Formula; Space group; Case; Theory; Remark; Result
Au_ad on free-standing ML GaSe; -; -; HSE06; such sites, shapes and spins missed their lab check; "N_↑ − N_↓ (q = +1) 0.0 Bohr magnetons; dNN(Au–Se), q = +1 2.69 Å; vertical distance of Au above the outermost atomic plane, charge +1 1.59 Å; net Bader charge of Au in the +1 charge state 0.23 e; N_↑ − N_↓ (q = 0) 1 Bohr magnetons; dNN(Au–Se), q = 0 2.59 Å"
isolated neutral Ti–Ru atom pair; -; lowest electronic state found, positive if the Ru end is positive; scalar-relativistic r2SCAN; -; "μ at 0.6 Å separation -1.97 D; μ at 0.7 Å separation -1.76 D; μ at 0.8 Å separation -1.81 D; μ at 0.9 Å separation -2.53 D; μ at 1 Å separation -3.08 D; μ at 1.1 Å separation -3.17 D"
HfO2; Pca21; Al migration by the interstitial mechanism, path: the lowest for long-range travel along one line, charge +1; PBEsol; not checked against measurements; "diffusion energy barrier 2.10 eV; ΔVm (> 0 if the migration barrier rises under compression) 1.9 Å3; dE_m/dε for in-plane biaxial strain, (001) plane (ε > 0 in tension) -62 meV/%; dE_m/dε (uniaxial stress ∥ [100], tensile ε > 0) -23 meV/%"
a-InGaZnO (In:Ga:Zn = 5:1:6); -; "O atom (bonded to 2 In, 1 Ga and 1 Zn; 3.27 Å from the defect) at an O vacancy holding one H (charge +1; as H on metal; the missing O was bonded to 4 In; nearest metals In at 1.9 Å, In at 2.3 Å, In at 2.3 Å, In at 2.4 Å and In at 3.8 Å)"; LAK on r2SCAN geometries; "such values missed their lab check; a learned potential made the glass; the sign means little, as η is near 1"; ¹⁷O NMR quadrupolar coupling parameter C_Q 2.35 MHz
amorphous InGaZnO4 generated with a cooling rate of 3 K/ps; -; "Zn atom (bonded to 4 O; 2.96 Å from the defect) at an O vacancy holding two H (charge +2; as one H on metal and a hydroxyl; the missing O was bonded to 2 In and 1 Ga; nearest metals Ga at 1.9 Å, In at 2.0 Å, In at 2.3 Å, Ga at 3.3 Å and Zn at 3.6 Å)"; HSE06 on r2SCAN geometries; "such values missed their lab check; a learned potential made the glass"; ⁶⁷Zn quadrupolar coupling constant C_Q 32.2 MHz
isolated neutral Nb–Os atom pair; -; lowest electronic state found, spin-unrestricted; scalar-relativistic r2SCAN; -; "⟨S²⟩ at 0.35 Å 0.75; ⟨S²⟩ at 0.4 Å 1.19; ⟨S²⟩ at 0.45 Å 3.76; ⟨S²⟩ at 0.5 Å 3.75; ⟨S²⟩ at 0.6 Å 3.76; ⟨S²⟩ at 0.7 Å 3.75"
a-SiO2 surface at a free OH coverage of 1.4 per nm²; -; one impact of a neutral 25 eV Ar atom, incident along the normal, on a line that passes 1.52 Å from O 3.6 Å below the top and 1.12 Å from O 6.3 Å below the top, slab at 0 K; r2SCAN molecular dynamics; "not checked against measurements; one trajectory, not a mean; a learned potential made the glass"; "polar exit angle θf of scattered Ar, measured from the normal 38 degrees; change in flight direction of the Ar projectile on reflection 142 degrees"
clean TiN(100); -; tetrakis(dimethylamido)molybdenum adsorbed, 1.16 nm² cell; rev-vdW-DF2//r2SCAN+rVV10; "not checked against measurements; crowded by its periodic images"; non-dissociative adsorption energy (negative if bound) -2.51 eV